NaGaCl3Br [P1, no. 1] by DD-PBE0 -> calculated band gap 7.22 eV
Ti4Pd4AgAu3 [Imm2, no. 44] by DFT (r2SCAN) -> calculated band gap 0.00 eV
In7Te10 [R32, no. 155], under 3 GPa by evGW0@PBEsol -> calculated band gap 1.59 eV
HgPb3Se2Te2 [Cmmm, no. 65] by hybrid DFT (HSE06) -> calculated band gap 0.00 eV
In2AlAs3 [I4/mmm, no. 139], using the In2GaAs3 cell parameters by TM -> calculated band gap 0.00 eV
ordered Al2CS0.5Se0.5 [I-4, no. 82] by hybrid DFT (HSE06) -> calculated band gap 2.30 eV
MnRuRhGa [R3m, no. 160], under 12 GPa by hybrid DFT (HSE06) -> calculated band gap 0.00 eV
ordered Hf0.5Ti2.5Sn2 [P4/m, no. 83], +1.5% biaxial strain parallel to (001) by hybrid DFT (HSE06) -> calculated band gap 0.00 eV